formula & symmetry & functional & magnetic moment per atom [μB per atom] \\
\hline
Cu$_{2}$SO$_{4}$ & Fddd, no. 70 & r2SCAN+rVV10 & 0.00 \\
FeTa2Se6 & Cmcm & r2SCAN+rVV10 & 0.00 \\